Simulation summary

monoclinic CaLu2S4 (C2/m, #12) / DFT-HSE06 / calculated band gap 3.04 eV
KSnBr2F (P21) / DFT-r2SCAN / calculated band gap 3.10 eV
cubic Tl3ScCl6 (Fm-3m, #225) / DFT-r2SCAN / density 4.45 g/cm³ / cohesive energy 3.45 eV/atom
Mg2Au2InGa (P-4m2) / r2SCAN, for the best-conducting or the mean polarisation / energy of the lowest plasmon for the best-conducting or the mean polarisation 2.86 eV
Ta2Se3S3 (P21/m) / vdW-DF3-opt2 / magnetic moment 0.00 μB/atom
rhombohedral BiCuI (R-3m, #166) / r2SCAN+rVV10 / formation energy -0.07 eV/atom
orthorhombic KNaNb2O6 (potassium sodium niobate) (Imm2, #44) / GW (G0W0 from r2SCAN) / calculated band gap 3.79 eV
cubic Cs2AgScF6 (Fm-3m, #225) / r2SCAN, of the electrons alone, at long wavelengths / refractive index 1.584 / birefringence 0.000
SrCuSbF (P4/nmm) / DFT-PBEsol / density 6.04 g/cm³ / states at Fermi level 0.21 per eV per atom
orthorhombic Li3SrCuN2 (Pmmm, #47), temperature: 300 / Boltzmann equation in PET-MAD, on a structure that the potential relaxed and DFT didn't / share of the lattice thermal conductivity that is tunnelling between modes at 300 K by the Boltzmann equation in a learned potential 6 % / share of the heat-carrying phonons' scattering that is by four-phonon collisions at 300 K by the Boltzmann equation in a learned potential 9 % / free path beyond which half of the heat is carried at 300 K by the Boltzmann equation in a learned potential 13.5 nm
tetragonal Mg2Pd5CdPb2 (I4/m, #87) / PBEsol, at 300 K with vibrations / volume at 300 K with vibrations by PBEsol 17.54 Å³ per atom
rhombohedral Li3SbTe3 (R3m, #160) / DFT-HSE06 / volume 28.4 Å³/atom
monoclinic NaSbP2S6 (P21, #4) / r2SCAN+rVV10 / magnetic moment 0.00 μB/atom
K2LiScH6 (Fm-3m) / HSE06+D3 / calculated least direct gap 4.42 eV / density 1.75 g/cm³ / energy above competing phases 84 meV/atom
rhombohedral BaPtSe6 (R-3, #148) / r2SCAN+rVV10 / lowest optical vibration 58 cm⁻¹ / highest vibration at Γ, with the longitudinal shift 271 cm⁻¹ / frequency of Ba in step with its own copies 76 cm⁻¹
tetragonal Li2CaN2 (I4/mmm, #139) / DFT-r2SCAN / formation energy -0.44 eV/atom
tetragonal Ti3Ga4 (P4/mbm, #127) / DFT-r2SCAN / formation energy -0.34 eV/atom
rhombohedral Mg2TiO4 (magnesium orthotitanate) (R3m, #160) / r2SCAN, for one domain at 0 K / size of the longitudinal piezoelectric coefficient d along c 1.6 pC/N
monoclinic Zn2P3Cl (C2/c, #15) / DD-r2SCANH with spin-orbit coupling / calculated band gap 2.65 eV
rhombohedral Sc2AsS (R-3m, #166) / DFT-r2SCAN / formation energy -1.87 eV/atom
orthorhombic KLiSe3 (Cmc21, #36) / DFT-PBE / volume 26.4 Å³/atom
hexagonal MoSeS (molybdenum sulfide selenide) (P-6m2, #187) / a calculation of effective masses (r2SCAN on HSE06+D3's structure, without spin-orbit coupling) / mean hole mass 1.19 mₑ / density-of-states mass of the electrons 1.92 mₑ / electron mass in the lightest direction 0.43 mₑ / electrons' distance to the next band at their edge 1.00 eV / density-of-states mass of the holes 2.68 mₑ / hole mass in the lightest direction 0.82 mₑ
Ba2InSbO6 (Fm-3m) / DFT-r2SCAN / hole mass in the heaviest direction 2.07 mₑ / holes' distance to the next band at their edge 0.00 eV / electrons' least distance to the next band, among the states near their edge 3.80 eV / holes' least distance to the next band, among the states near their edge 0.00 eV / distance from the electrons' edge to the other spin's 0.00 eV / distance from the holes' edge to the other spin's 0.00 eV
tetragonal SnBrF3 (I4mm, #107) / the Bethe-Salpeter equation (on r2SCAN's bands) / binding energy of the lowest singlet exciton by the Bethe-Salpeter equation 1.581 eV / height of the first bright exciton above the lowest singlet 0.000 meV / total oscillator strength of the first bright exciton 0.17 per nm³ / best-polarised oscillator strength of the first bright exciton 0.3 per nm³ / height of the lowest singlet exciton above the lowest triplet 400.2 meV
ScNiGa5 (P4/mmm) / DFT-r2SCAN / calculated band gap 0.00 eV
orthorhombic LuPdGa (Pnma, #62) / r2SCAN, for the best-conducting or the mean polarisation / energy of the lowest plasmon for the best-conducting or the mean polarisation 14.08 eV
tetragonal Be2ZrF8 (I-4m2, #119) / DFT-r2SCAN / magnetic moment 0.00 μB/atom
La2RuI (P63/mmc) / r2SCAN+rVV10 / highest plasma frequency of any direction 3.40 eV / ratio of the middle to the lowest plasma frequency 2.0
PrAcO2Te (Cmcm) / Boltzmann equation in r2SCAN / share of the lattice thermal conductivity that is tunnelling between modes at 300 K by the Boltzmann equation in r2SCAN 3 % / mean lattice thermal conductivity at 300 K by the Boltzmann equation in r2SCAN 5.95 W/(m K) / ratio of the lattice thermal conductivity in r2SCAN at 300 K in the best direction to that in the worst 2.6 / lattice thermal conductivity in r2SCAN at 300 K in the worst direction 2.97 W/(m K) / mean width of the phonons, as a share of their frequency, in r2SCAN at 300 K 1.2 %
CsPbH (P4/nmm) / DFT-r2SCAN / volume 42.3 Å³/atom
triclinic RbNaGe2I6 (P1, #1) / DFT-r2SCAN / magnetic moment 0.00 μB/atom
Li2MoO3(TeO3) (P-3) / DFT-HSE06 / calculated band gap 4.61 eV